| formula | symmetry | system | functional | result |
|---|---|---|---|---|
| PbMgSSe | #166 | - | DFT-r2SCAN | density 6.081 g/cm³; mean distance to the nearest neighbour 2.813 Å; lattice constant a 4.005 Å; lattice constant c 40.41 Å; mean distance from the Mg site to its 6 nearest neighbours 2.736 Å |
| CsKCu2C4 | P4/mmm | +1% biaxial strain in the (001) plane | DFT-PBEsol | energy relative to the unstrained cell 0.458 meV/atom; mean in-plane stress, positive in tension 0.390 GPa |
| TaIr<sub>3</sub>Mg<sub>2</sub> | #123 | at p = 5 GPa | DFT (LDA) | volume 14.5 Å³/atom |
| Co<sub>2</sub>In<sub>2</sub>Cu | #160 | with the lattice vectors of Co<sub>2</sub>Ag<sub>2</sub>Cu | PBEsol+DMFT | calculated band gap 0.00 eV |
| HfPt<sub>3</sub>Se<sub>5</sub>Te<sub>3</sub> | #156 | - | HSEsol | calculated band gap 0.00 eV |
| RuRh<sub>2</sub>In<sub>3</sub> | #123 | - | optPBE-vdW | volume 17.1 Å³/atom |
| W<sub>2</sub>Se<sub>3</sub>Te | #160 | - | HISS | calculated band gap 1.20 eV |
| I5KZn2 | #5 | - | AM05 | volume 43.8 Å³/atom |